Computed values

Crystal; Space group; Theory; Result
OsOBr2; Immm; r2SCAN+rVV10; "hole density-of-states effective mass 2.6 m_e; hole effective density of states (Nv) at 300 K 1e+20 per cm³; E(VB) − E(VB−1) in the spin channel of the valence-band maximum 0.02 eV"
Pb4BiO4(PO4); P-1; r2SCAN+rVV10; "single-crystal elastic constant C11 99.5 GPa; single-crystal elastic constant C12 45.6 GPa; single-crystal elastic constant C13 27.8 GPa; single-crystal elastic constant C22 150 GPa; single-crystal elastic constant C23 33.6 GPa; single-crystal elastic constant C33 67.5 GPa"
C20H26CoF8N4O10; P-1; r2SCAN+rVV10; "average N Bader charge -1.34 e; average H Bader charge 0.19 e; average Co Bader charge 1.45 e; average C Bader charge 0.85 e; average O Bader charge -1.25 e; average F Bader charge -0.67 e"
K2Cu2MgSe4; C2/m; r²SCAN; "average K Bader charge 0.80 e; average Cu Bader charge 0.46 e; average Mg Bader charge 1.68 e; average Se Bader charge -1.05 e"
TiAuB; Cmcm; r²SCAN; "Ti-3d N(E_F) per eV per Ti atom 0.76; Au-5d N(E_F) per eV per Au atom 0.083; B-2p N(E_F) per eV per B atom 0.077"
YAgO2; P63/mmc; r²SCAN; "distance to the convex hull 0.0 meV atom⁻¹; cohesive energy (E_coh) 5.65 eV/atom; density 5.76 g/cm³"
Zr3PtC; Cmcm; r²SCAN; formation energy -0.95 eV/atom
cobaltarthurite (CoFe2(AsO4)2(OH)2·4H2O); -; r2SCAN+U shifted to the HSE06 gap; "photon energy hν at the 1 per micron onset of direct absorption 3.29 eV; calculated absorption onset relative to the band gap 0.30 eV; photon energy hν at the 10 per micron onset of direct absorption 3.85 eV; α at 589 nm (direct transitions only) 0.00 per μm; ideal solar cell efficiency η (thickness L = 0.5 μm, direct absorption) 2.5 %"
BaRh2Al9; P6/mmm; r²SCAN; electronic density of states at the Fermi level N(E_F) 0.13 per eV per atom
Ag3Sc3NpS8; R-3m; r²SCAN; V/N 20.9 Å³ per atom
Mg3Au2Sn; P4/mmm; r²SCAN; "Re ε_r at 633 nm wavelength -25; dielectric loss factor ε″ at 633 nm wavelength 11"
BaLa4S5; C2/m; r2SCAN+rVV10; "single-crystal elastic constant C11 114 GPa; single-crystal elastic constant C12 71.1 GPa; single-crystal elastic constant C13 48.3 GPa; single-crystal elastic constant C22 128 GPa; single-crystal elastic constant C23 32.9 GPa; single-crystal elastic constant C33 147 GPa"
Ca3AgHf3F20; P63/m; r²SCAN; "DOS effective mass m_d* of the conduction band 3.8 m_e; conduction band effective density of states N_c at 300 K 1.8e+20 per cm³; m_h* 0.62 m_e; hole density-of-states effective mass 3.4 m_e; hole effective density of states (Nv) at 300 K 1.6e+20 per cm³; E(VB) − E(VB−1) in the spin channel of the valence-band maximum 0.19 eV"
TlCuScF6; C2; r²SCAN; calculated VBM–CBM gap 1.55 eV
chromium orthoborate (CrBO3); R-3c; r2SCAN+U; "single-crystal elastic constant C11 459 GPa; single-crystal elastic constant C12 149 GPa; single-crystal elastic constant C13 126 GPa; single-crystal elastic constant C33 275 GPa; single-crystal elastic constant C44 120 GPa; single-crystal elastic constant C14 39.3 GPa"
Cu3GeSe3S; Cm; r²SCAN; "single-crystal elastic constant C11 115 GPa; single-crystal elastic constant C12 42.7 GPa; single-crystal elastic constant C13 65.9 GPa; single-crystal elastic constant C22 120 GPa; single-crystal elastic constant C23 63.0 GPa; single-crystal elastic constant C33 99.6 GPa"